* Sc-Pd-Ga compound ScPdGa [Pnma, No. 62], (210)-oriented surface: PBEsol surface formation energy 1.41 J m⁻²
* ScRh36Sn23 [R3], (0001) surface: r²SCAN surface formation energy 1.20 J m⁻²
* Ge4Te3S [P2/c]: r2SCAN+rVV10 (remark: with spin-orbit coupling) decomposition energy (negative if stable) 81 meV/atom
* monoclinic Y2MoO6, interstitial selenium: r2SCAN, against HSE06's band edges donor ionization energy 1.36 eV, acceptor transition level relative to the valence band maximum 2.33 eV, deepest defect transition level, from the nearer of the VBM and CBM 1.65 eV
* vanadium arsenide (V5As3) [Pnma, No. 62]: r2SCAN+rVV10 maximum magnetic moment on an individual atom 1.80 μB, magnetization 0.19 T, absolute spin polarisation at the Fermi level 72 %
* Zr3Ni6Al2 [Im-3m], interstitial C: r²SCAN binding energy Eb of one inserted C atom 2.17 eV, relaxation volume of one C interstitial -0.1 Å³, difference in total cell magnetic moment (with minus without one interstitial C atom) 0.00 μB
* Ag2ZnGeSe4 [I-4], (110) surface: r2SCAN+rVV10 (remark: perhaps lowered by a distortion) surface formation energy 0.58 J m⁻²
* scandium copper germanide (ScCuGe) [P-62m, No. 189]: r²SCAN bulk modulus B0 114 GPa